{"compound": "TiN(001) in contact with LiCl(110)", "method": "r2SCAN+rVV10", "spacing [Å]": 2.33}